DFT results

DFT (r2SCAN) predicts that MoPt5Cu4 (space group P4/mmm) has a compression modulus of 224 GPa.
GW (G0W0 from HSE06) predicts that LiIn3Sb2Te2 (space group P-4m2) has a calculated min. direct gap of 1.149 eV.
DFT (r2SCAN) gives Mg5Ag6Al (space group Immm) a Debye temperature ΘD from the average sound velocity of 299.5 K.
hybrid DFT (HSE06) predicts that Mg2Y3Sn (space group P-3m1) has a DOS near EF (about ±0.2 eV) of 0.434 states/eV per atom.
DFT-PBEsol predicts that ScTi3Bi2P2 (space group P3m1) (P3m1 order with 26% unlike pairs) has a volume per atom of 19.1 A^3/atom.
MACE-MPA-0 (machine-learned potential) gives Mg2Zn3Se3Te2 (space group R3m) (at 1 GPa) a volume per atom of 27.2 A^3/atom.
DFT-PBEsol predicts that NiV2Si2 (space group P4/mbm) has a formation energy of -0.51 eV per atom.
LAK predicts that ordered Ta0.5Nb0.5Al3 (space group Cmmm) (remark: doubtful: it includes the strain energy of another functional's geometry) has a formation energy of -0.44 eV per atom.